formula	symmetry	system	theory	result
Au2 Na1 Tl1	Cmcm	-	r2SCAN	crystal density 11.46 g/cm3; energy of cohesion 2.70 eV atom⁻¹; D(EF) 0.292 per eV per atom
CdZr4N6	C2/m	-	PBEsol	total magnetic moment per atom 0.00 μB/atom
Ba4 O4 Sr1	I4/m	-	r²SCAN, from the optical spectrum	ħω_p (Drude) 2.09 eV
In1 P1 Si2	Pmn2_1	-	r²SCAN+rVV10	crystal density 3.71 g/cm3; energy of cohesion 4.09 eV atom⁻¹
O3 Ti1 Zr2	P-6	-	r2SCAN	bulk modulus B 210 GPa
K4Ti9O20	C2	-	r²SCAN+U	computed bandgap 3.54 eV
I2 Pt1	Cmce	-	r2SCAN	energy relative to the most stable decomposition products 29 meV/atom
Sb10 Sr11	Immm	-	r²SCAN+rVV10	enthalpy of formation -1.20 eV atom⁻¹
Nb3 O8 V3	P2_1/m	-	r²SCAN+U	shear modulus of elasticity 116 GPa; Young's modulus (Y) 284 GPa
Be1 O3 Si1	Cc	-	r2SCAN	bulk modulus B 97 GPa
KInSb4	Fdd2	temperature: 300, bands: hse06, carriers: electrons, doping: 19	AMSET without the carriers' screening of phonons (r²SCAN's bands fitted to HSE06's, with spin-orbit coupling)	μn at 300 K from AMSET 422 cm2/V·s; AMSET electron mobility along the second-best axis at 300 K 538 cm2/V·s; ratio of POP to total scattering rate for electrons in the pristine crystal at T = 300 K 92 %; Fröhlich scattering rate for electrons in the pristine material at 300 K 18.5 per ps; μe (n = 10¹⁹ cm⁻³, 300 K, AMSET) 256 cm2/V·s; electrical conductivity σ calculated with AMSET for 10¹⁹ cm⁻³ electron doping at 300 K 410 S/cm
Th2Ti2O7	Fd-3m	-	r²SCAN+U	enthalpy of formation -3.64 eV atom⁻¹
Ni1 O8 Pd3	C2/m	(100) facet, no spin	r2SCAN	γ_surf 1.07 J/m^2
beta-MoSi2	-	-	HSE06	computed bandgap 0.54 eV
Al6 Hf1 La4 O24 Sr4 W1	C2/m	-	HSE06	computed bandgap 3.60 eV
B1 Pd2 Pt1 Tb1	P4mm	-	r2SCAN	phonon-limited resistivity at 300 K along the most conductive direction (r2SCAN) 8.96 μΩ-cm
Ba1 O3 Zn2	Immm	-	TASK	TASK-calculated energy separation between the lowest direct gap and the fundamental gap 0.57 eV
C5 N1 Nb4 Ta2	C2/m	-	r2SCAN	crystal density 10.02 g/cm3; energy relative to the most stable decomposition products 37 meV/atom; energy of cohesion 7.79 eV atom⁻¹; D(EF) 0.31 per eV per atom
Mg1 N4 Sc1 Zr2	I-4m2	-	r2SCAN	shear modulus of elasticity 167 GPa; Young's modulus (Y) 401 GPa
Ag3 Cs1 La2 Te5	Cmcm	-	r²SCAN+rVV10	enthalpy of formation -1.13 eV atom⁻¹
S1 Se1 Zr1	P3m1	-	r²SCAN+rVV10	smallest principal value of the conduction-band effective mass tensor 0.51 m₀; largest principal value of the conduction-band effective mass tensor 1.89 m₀; splitting between the lowest and next conduction bands at the conduction band minimum 2.27 eV; smallest vertical gap to the next band up among states near the conduction band edge 2.08 eV; abs(Ec↑ − Ec↓) 0.00 eV; effective hole mass mh* along the direction of smallest mass 0.58 m₀
CdSnO3	Pnma	(100) surface	r2SCAN	γ_surf 1.36 J/m^2
As1 Sn2 Te1	R-3m	start: r²SCAN	G₀W₀@r²SCAN	G0W0 quasiparticle lifetime of electrons 2 eV above the Fermi level 15.2 fs; electron IMFP at 2 eV (G0W0) 18.4 nm; G0W0 quasiparticle lifetime of holes 2 eV below the Fermi level 8.2 fs; hole λ_inel (2 eV, G₀W₀) 7.7 nm; electron IMFP at 5 eV (G0W0) 2.8 nm
Hf1 Mg2 O6 Ti1	R3	-	HSE06	computed bandgap 5.55 eV